crystal	symmetry	method	calculated VBM–CBM gap [eV]
In2GaAlS6	P-6m2	GW (G0W0 from PBE)	1.24